Computed values

We ran GGA-PBE on BrMg2P (P-6m2, no. 187) (remark: doubtful) and found that its reciprocal of the direction-averaged inverse hole effective mass is 0.517 m0.
We ran PBEsol+D3(BJ) on OTl2 (R-3m, no. 166) (remark: doubtful: the gap is so narrow that the bands may be inverted) and found that its reciprocal of the direction-averaged inverse hole effective mass is 0.102 m0.